Calculated properties

Si4O5N2/Si(001) interface with a nearby oxygen vacancy, depth in a-Si4O5N2 = 4.7 Å, relative to interface 1 by HISS (remark: one site in one model; one charge is only metastable; the defect moves or rebonds away from this site; its rebonding leaves an atom further out short of a bond; the same calculation in HSE06 missed its lab check) → transition level above valence band of Si (+2/+1) -0.20 eV
hydroxylated α-Al2O3(1-102) (4.1 terminal OH/nm², 4.1 bridging OH/nm²), C atom (in C2H5S; bonded to 3 H and C) of reacted EtSH (split into C2H5S (on Al) and H (on O)), adsorbed at an areal density of 0.82/nm² by r²SCAN+rVV10 (remark: other products may be lower) → bond length C-H 1.09 Å, bond length C-C 1.52 Å, height above the adsorbate-free surface's top heavy atom 2.3 Å
free monolayer of h-BN, one impact of a neutral 50 eV Ar atom, incident at 75° from the normal, on a line that passes 1.75 Å from N at the top and 1.78 Å from B at the top, slab at 0 K, depths below the host's highest atom, negative above it by r²SCAN molecular dynamics (remark: one trajectory, not a mean) → distance from the projectile to its nearest atom (at 26 fs) 2.53 Å, distance from the projectile to its nearest atom (at 30.2 fs) 2.29 Å, distance from the projectile to its nearest atom (at 40.4 fs) 2.09 Å, distance from the projectile to its nearest atom (at 47.3 fs) 2.22 Å, distance from the projectile to its nearest atom (at 69.3 fs) 2.43 Å, distance from the projectile to its nearest atom (at 87 fs) 2.83 Å
bare m-ZrO2(001) surface, ordered monolayer of the amine C18H39N (R-NH2 → RNH2*, R = octadecyl), 2.48 × 10¹⁴ molecules/cm², 2 per cell by rev-vdW-DF2 (remark: this kind of calculation missed its lab check; includes a rearrangement of the surface) → monolayer thickness (from the uncoated surface's top atom to the molecules', not counting H) 12.0 Å
Co(tmeda)Cl2 adsorbed on Si-terminated CoSi2(111) precovered with 6.1 I per nm², 1.49 nm² cell, tmeda: tetramethylethylenediamine by rev-vdW-DF2 (remark: this method missed its lab check on clean surfaces; an adsorbed state may be short-lived) → adsorption energy (negative if bound) -0.37 eV
polar dissociation of an isolated WOCl4(OH2) molecule to WCl4(OH2)⁺ and O⁻ by electron impact by CCSD(T)//ωB97X-D3(BJ) (remark: not checked against measurements; some of this molecule's thresholds have a large triples correction) → thermochemical threshold energy at 0 K 12.44 eV
reaction cod* → cyclo[CCH2CH2CHCHCH2CH2CH]* + H* on Al/Cu-terminated θ-CuAl2(101), cod: 1,5-cyclooctadiene by rev-vdW-DF2 (remark: this method missed its lab check) → activation barrier from the adsorbed reactant 1.04 eV, energy of the transition state relative to the gas-phase reactant 0.38 eV
gas-phase dissociative electron attachment e⁻ + WO2Et2 → W(O)Et2 + O⁻ by CCSD(T)//ωB97X-D3(BJ) (remark: not checked against measurements; a ground state's spin is unsure) → thermochemical threshold energy at 0 K 6.26 eV
a-InGaZnO (In:Ga:Zn = 1:4:1), O atom (neighbours Ga at 1.85 Å (which has 4 O), Ga at 1.87 Å (4 O), In at 2.28 Å (6 O); 2.49 Å from the defect) at an O vacancy (charge 0; the missing O was bonded to 2 Ga and 1 Zn; nearest metals Ga at 1.6 Å, Zn at 1.7 Å, Ga at 2.2 Å, Ga at 2.6 Å and In at 3.3 Å) by LAK ΔSCF on r²SCAN geometries (remark: not checked against measurements; a learned potential made the glass) → core-level O 1s binding-energy shift (relative to its element's mean in the defect-free film) -0.19 eV
InSb (F-43m) with C replacing 6.25% of the Sb atoms (9.0×10²⁰ cm⁻³), periodic impurity array (q = 0), undoped r2SCAN+rVV10 latt. params., w/o SOC by LAK on r²SCAN geometries (remark: the same calculation in HSE06 missed its lab check; the doped cell's gap is inverted) → rise of the absorption edge 0.189 eV
Rh_N in the outermost plane of the TiN(100) surface, structural relaxation displaces rhodium from the site by BEEF-vdW on rescaled rev-vdW-DF2 geometries (remark: the same calculation in rev-vdW-DF2 missed its lab check on pure metals) → substitution energy (Rh taken from solid Rh, N returned to gaseous NH3 minus 3/2 H2) 1.86 eV, segregation energy (from the like site 4.3 Å deep, negative if this site is favored) -4.02 eV
near-interfacial O_i defect in an a-HfO2/a-InGaZnO4 stack, 0.7 Å into amorphous InGaZnO4 from interface 2, bonded to 1 Hf + 1 In + 1 O at charge +1 and to 2 Hf + 1 In at charge -2 by DFT-HSE06 (remark: one site in one model; shallow levels aren't counted; the defect moves or rebonds away from this site) → stable charge with the Fermi level at the VBM of amorphous InGaZnO4 1 e, stable charge with the Fermi level at the CBM of amorphous InGaZnO4 -2 e
β-silicon nitride, vacancy–Hf complex (V_N–Hf_Si), 3-fold Si-coordinated N site, mean distance 1.74 Å, total magnetic moment 1 μB for q = -2 and 0 μB for q = -3 by DFT-r2SCAN (remark: such values missed their lab check) → relaxation energy (charge -2, from the geometry of charge -3) 1.06 eV, Huang Rhys factor (charge -2, from the geometry of charge -3) 20, effective phonon energy (charge -2, along the -2/-3 configuration coordinate) 47 meV, relaxation energy (charge -3, from the geometry of charge -2) 0.68 eV, Huang Rhys factor (charge -3, from the geometry of charge -2) 15, effective phonon energy (charge -3, along the -2/-3 configuration coordinate) 35 meV
single Ni adatom on 3% biaxially tensile-strained Ir(111) by transition-state theory on PBEsol with r²SCAN+rVV10's prefactor (remark: not checked against measurements) → rate per path of hopping in the easiest direction (25 °C) 2.1e+06 s⁻¹, rate per path of hopping in the easiest direction (100 °C) 3.8e+07 s⁻¹, rate per path of hopping in the easiest direction (250 °C) 1e+09 s⁻¹, rate per path of hopping in the easiest direction (400 °C) 6.5e+09 s⁻¹
hydroxylated monoclinic HfO2(-111), with 2.3 terminal OH, 2.3 bridging OH and 2.3 H2O per nm², F atom (bonded to Hf of the surface; accepting an H bond from O) of reacted XeF2 (split into Xe (with no bond to the surface) and 2 × F (on Hf)), coverage 0.76 per nm² by r²SCAN+rVV10 (remark: other products may be lower) → bond length F-Hf (to the surface) 2.01 Å, hydrogen-bond length from H to its acceptor (accepted from O) 1.95 Å, height above the adsorbate-free surface's top heavy atom 0.1 Å
reaction [Ga(H2O)6]³⁺ + C7H4O3²⁻ ⇌ [Ga(C7H4O3)(H2O)4]⁺ + 2 H2O in aqueous solution, ligand, in any protonation state: salicylate by ωB97M-V/SMD//B3LYP-D4 with 12 explicit outer waters (remark: this method missed its lab check; the method's mean absolute error on like measurements is 2.5 log units) → log10 of the binding constant at 25 °C 17.5, standard Gibbs energy of reaction at 25 °C -99.8 kJ/mol